Task: estimate the r2SCAN result for Ag3GaAl3 (space group P63/m).
Answer: interband ε_2 at 3 eV 11 and interband ε_2 at 5 eV 2.2

Q: What does r2SCAN give for Pd3Ag4Au4 (space group Immm)?
A: The interband ε_2 at 3 eV is 9.0 and the interband ε_2 at 5 eV is 4.7.